With r²SCAN, we obtain for kesterite SnFeAg$_2$S$_4$ a calculated direct band gap of 0.59 eV.